{"formula": "In6W2TeO18", "sg": "P321", "xc": "HSE06 hybrid DFT", "calculated band gap [eV]": 4.0}
{"formula": "WMo2Te6", "sg": "Cmcm", "xc": "optB86b-vdW", "calculated band gap [eV]": 0.8}